{"compound": "IrSi", "space_group": "Pnma, orthorhombic", "system": "Ga impurity, rich limits set by the pure elements or spontaneous vacancies, ignoring other compounds", "method": "PBEsol on r2SCAN geometries", "remark": "not checked against measurements", "equilibrium interstitial diffusion activation energy Q in the Ir-rich limit, measured from its lowest-energy site [eV]": 3.18, "equilibrium interstitial diffusion activation energy Q in the Si-rich limit, measured from its lowest-energy site [eV]": 2.82}
{"compound": "RhSi", "space_group": "Pnma", "system": "dissolved Pt, rich limits set by the pure elements or spontaneous vacancies, ignoring other compounds", "method": "PBEsol on r2SCAN geometries", "remark": "not checked against measurements", "equilibrium interstitial diffusion activation energy Q in the Rh-rich limit, measured from its lowest-energy site [eV]": 3.45, "equilibrium interstitial diffusion activation energy Q in the Si-rich limit, measured from its lowest-energy site [eV]": 5.22}
{"compound": "Ta2N", "space_group": "P-31m, trigonal", "system": "In impurity, rich limits set by the pure elements or spontaneous vacancies, ignoring other compounds", "method": "RPBE on r2SCAN geometries", "remark": "not checked against measurements", "equilibrium interstitial diffusion activation energy Q in the Ta-rich limit, measured from its lowest-energy site [eV]": 7.25, "equilibrium interstitial diffusion activation energy Q in the N-rich limit, measured from its lowest-energy site [eV]": 8.43}
{"compound": "TiSi", "space_group": "Pnma", "system": "dissolved Pd, rich limits set by the pure elements or spontaneous vacancies, ignoring other compounds", "method": "DFT (r2SCAN)", "remark": "not checked against measurements", "equilibrium interstitial diffusion activation energy Q in the Ti-rich limit, measured from its lowest-energy site [eV]": 5.14, "equilibrium interstitial diffusion activation energy Q in the Si-rich limit, measured from its lowest-energy site [eV]": 4.33}
{"compound": "Nb2N", "space_group": "P-31m, trigonal", "system": "In impurity, rich limits set by the pure elements or spontaneous vacancies, ignoring other compounds", "method": "DFT (r2SCAN)", "remark": "not checked against measurements; a lower, disordered structure isn't counted; this route is in doubt", "equilibrium interstitial diffusion activation energy Q in the Nb-rich limit, measured from its lowest-energy site [eV]": 6.40, "equilibrium interstitial diffusion activation energy Q in the N-rich limit, measured from its lowest-energy site [eV]": 7.98}
{"compound": "MoSi2", "space_group": "I4/mmm, tetragonal", "system": "Os impurity, rich limits set by the pure elements or spontaneous vacancies, ignoring other compounds", "method": "optB86b-vdW on r2SCAN geometries", "remark": "not checked against measurements; may not be converged with the cell's size; this route is in doubt", "equilibrium interstitial diffusion activation energy Q in the Mo-rich limit, measured from its lowest-energy site [eV]": 7.29, "equilibrium interstitial diffusion activation energy Q in the Si-rich limit, measured from its lowest-energy site [eV]": 8.67}
{"compound": "Ta2C", "space_group": "P-3m1, trigonal", "system": "Ti impurity, rich limits set by the pure elements or spontaneous vacancies, ignoring other compounds", "method": "PBEsol on r2SCAN geometries", "remark": "not checked against measurements; a lower, disordered structure isn't counted; this route is in doubt", "equilibrium interstitial diffusion activation energy Q in the Ta-rich limit, measured from its lowest-energy site [eV]": 8.90, "equilibrium interstitial diffusion activation energy Q in the C-rich limit, measured from its lowest-energy site [eV]": 9.90}